Simulation summary

TiSnSe4 in P21/m | PBE+D3(BJ) | unit-cell edge length a 8.637 Å | b 3.688 Å | unit-cell parameter c 8.869 Å | mass density 5.689 g/cc | mean nearest-neighbour (NN) spacing 2.590 Å | conventional unit cell angle β 94.54 °
W2MoS3Se3, sheet | DFT (PBEsol) | unit-cell edge length a 3.209 Å | b 16.64 Å | distance between the outermost atomic planes 3.422 Å
Na3AlGeSe in Ima2, #46 | DFT (PBEsol) | unit-cell edge length a 6.122 Å | b 13.76 Å | unit-cell parameter c 7.051 Å | mass density 2.768 g/cc | mean nearest-neighbour (NN) spacing 2.746 Å | minimum nearest-neighbour distance 2.502 Å
yttrium scandium oxide Y3ScO6 in R3, #146, Ca substitutional on Y (site 1 of 3), 1 of 9 replaced | r2SCAN meta-GGA | unit-cell edge length a 5.692 Å | unit-cell parameter c 14.79 Å | mean dopant–neighbour distance over the 6 closest atoms 2.368 Å | per-atom volume change ΔV/V0 0.336 %
ordered Ga0.5Al0.5 in Pm, #6, Ge substitutional on Al (next to 8 Al and 4 Ga), 1 of 16 replaced | DFT (PBEsol) | unit-cell edge length a 4.871 Å | b 3.040 Å | unit-cell parameter c 9.429 Å | mean dopant–neighbour distance over the 12 closest atoms 2.902 Å | per-atom volume change ΔV/V0 0.344 %
Ruddlesden–Popper Sr2FeO3F, N substitutional on O (next to 1 Fe), x_N = 8.33% | DFT (PBE) | unit-cell edge length a 3.871 Å | unit-cell parameter c 13.33 Å | d_avg (doped site to nearest atom) 1.737 Å | per-atom volume change ΔV/V0 -0.362 %
ordered ZnSn0.5Ge0.5O3 in R3, #146 | DFT (PBEsol) | unit-cell edge length a 5.161 Å | unit-cell parameter c 13.58 Å
LiMnO2 in Fddd | DFT (PBEsol) | unit-cell edge length a 7.895 Å | b 7.957 Å | unit-cell parameter c 9.173 Å
Al2NP in P3m1, under -2% of biaxial strain in the (0001) plane (on the ordered crystal's own axes) | DFT (PBEsol) | unit-cell edge length a 3.390 Å | unit-cell parameter c 5.839 Å
hafnium tin oxide HfSnO4 in P21/c, #14 | DFT (PBEsol) | unit-cell edge length a 5.788 Å | b 4.797 Å | unit-cell parameter c 5.770 Å | mass density 8.085 g/cc | mean nearest-neighbour (NN) spacing 2.068 Å | conventional unit cell angle β 112.2 °
titanium tantalum carbide TiTaC2 in R-3m, #166, S substitutional on C, x_S = 7.14% | DFT (PBEsol) | unit-cell edge length a 3.128 Å | unit-cell parameter c 15.29 Å | mean dopant–neighbour distance over the 6 closest atoms 2.380 Å | per-atom volume change ΔV/V0 3.169 %
ordered In0.5Ga0.5Sb in P1, #1, As substitutional on Sb (next to 2 Ga and 2 In), 1 of 18 replaced | DFT (PBEsol) | unit-cell edge length a 6.293 Å | b 7.697 Å | unit-cell parameter c 8.897 Å | mean dopant–neighbour distance over the 4 closest atoms 2.584 Å | per-atom volume change ΔV/V0 -1.189 %
CaPbTi2O6 in P4mm | DFT (PBE) | unit-cell edge length a 3.802 Å | unit-cell parameter c 9.245 Å
ordered Al0.5In0.5GaS3 in R3, #146, Zn substitutional on Ga (site 1 of 2), 1 of 6 replaced | DFT (PBEsol) | unit-cell edge length a 6.203 Å | unit-cell parameter c 16.85 Å | mean dopant–neighbour distance over the 6 closest atoms 2.537 Å | per-atom volume change ΔV/V0 0.082 %
InAlBN3 in Cm, Si substituting for N (site 1 of 6), 16.7% Si | DFT (PBEsol) | unit-cell edge length a 13.66 Å | b 2.849 Å | unit-cell parameter c 8.763 Å | mean dopant–neighbour distance over the 4 closest atoms 2.472 Å | per-atom volume change ΔV/V0 15.39 %
W2Se3Te in Pmn21 | PBE+D3(BJ) | unit-cell edge length a 3.328 Å | b 13.13 Å | unit-cell parameter c 5.752 Å